monoclinic ordered Cs0.5K0.5O (C2/c) | DFT (LDA) | orientationally averaged electronic relative permittivity ε_r,∞: 3.064 | polarization-averaged long-wavelength refractive index: 1.750